Simulation summary

crystal; space group; system; theory; remark; result
In7As3Sb4; R3m; -; r²SCAN; -; volume per atom 32.3 Å³ per atom
BeCd₃S₂Se₂; R3m; -; DD-r²SCANH; -; calculated lowest direct band-gap energy E_dir 2.313 eV
Cu₂Ag₂Zn; I4/mmm; -; PBEsol; -; D(E) averaged from about 0.2 eV below to about 0.2 eV above E_F 0.278 states/eV per atom
Ta2V2CN; Pm; -; PBEsol; -; bulk resistivity at room temperature 19.9 μΩ-cm
MoRh₆Si; P4/mmm; -; r²SCAN; -; volume per atom 13.7 Å³ per atom
Cu₂ZnBr₄; I-42m; -; HSE06; -; calculated bandgap energy 2.88 eV
ordered Cs₀.₅Na₀.₅MgSb₀.₂₅As₀.₇₅; I4mm; -1.2% (001) biaxial strain; r²SCAN; -; "a-axis lattice constant 6.343 Å; cell length c 18.06 Å; crystal density 3.453 g/cm3; average nearest-neighbour interatomic distance 2.956 Å; smallest first-neighbour distance of magnesium 2.660 Å; largest Mg–ligand distance in the first coordination shell 3.292 Å"
Ga₂CO; P-4m2; -; r²SCAN; -; highest zone-center phonon frequency of the computed cell 764.6 cm-1
ordered Ba₀.₅Sr₀.₅Ge₂As₂; P2/m; -; rVV10; -; volume per atom 26.4 Å³ per atom
InAlPSb; R3m; -3.6% biaxial strain in the (0001) plane, other dimensions held; vdW-DF-C09; -; D(E) averaged from about 0.2 eV below to about 0.2 eV above E_F 0.128 states/eV per atom
ordered BaS₀.₅Se₀.₅; P4/mmm; -; HSE06; -; calculated lowest direct band-gap energy E_dir 2.984 eV
Li₂ReBr₅Cl; P1; -; r²SCAN+rVV10; "not the ground state; doubtful"; m_h* (harmonic average over directions) 1.918 mₑ